Computed values

With DFT-r2SCAN, we obtain for AuAg$_{4}$ (space group I4/mmm, #139) a unit-cell parameter a of 2.883 Å, a lattice parameter c of 20.83 Å, a mass per unit volume of 12.06 g cm⁻³, a mean nearest-neighbour (NN) spacing of 2.883 Å and a minimum nearest-neighbour distance of 2.883 Å.
With rSCAN, we obtain for neutral V$_{Rb}$ in RbH (space group Pm$\bar{3}$m, #221) (32-atom host supercell, Rb-rich regime) (remark: doubtful: it includes the strain energy of another functional's geometry) a defect formation energy of 2.2 eV.
Calculations on NaLi2CoF6 (space group R3) with DFT-HSE06 (remark: doubtful) yield a theoretical largest energy gap near the Fermi level of 3.837 eV.
Calculations on LiGe2As3 (space group Imm2) with PET-MAD-S 1.6 (machine-learned potential) yield a modulus of rigidity (Hill average) of 24.05 GPa, a VRH-averaged elastic modulus E of 61.78 GPa, an isotropic Poisson ratio (VRH) of 0.284, a polycrystalline P-wave velocity of 4.204 km/s, a polycrystalline transverse sound velocity of 2.308 km/s and a Debye temperature Θ$_{D}$ from the average sound velocity of 268.9 K.
Calculations on neutral H$_{i}$ in TiGeO$_{4}$ (space group Cmmm, #65) (calculated in a cell of 24 atoms) with DFT-PBEsol (remark: doubtful) yield a net μ$_{spin}$ per cell of 0.114 μB and a largest local magnetic moment (spin contribution) of 0.027 μB.
With TASK, we obtain for the CsGaBr$_{4}$(001) surface (space group Pnma, #62) (t$_{film}$ = 10.0 Å) a theoretical direct gap E$_{g}$,dir of 5.145 eV.
With DFT-r2SCAN, we obtain for the TlF$_{3}$(010) surface (space group Pnma, #62) (t$_{film}$ = 3.5 Å) a CBM depth below vacuum of 7.0 eV.
Calculations on K incorporated on the Rb sublattice in Rb2LiCrBr6 (space group P-3m1) (1-in-6 replacement) with r²SCAN+rVV10 yield a net μ$_{spin}$ per cell of 9 μB and a largest local magnetic moment (spin contribution) of 2.943 μB.